crystal; space group; theory; remark; excess enthalpy over a mechanical mixture of Pmn21 Cu2ZnSiS4 and Pmn21 Cu2ZnSiSe4 [meV atom⁻¹]
Cu4Zn2Si2Se5S3; P1; r²SCAN+rVV10+SOC; doubtful: it includes the strain energy of another functional's geometry; 1.881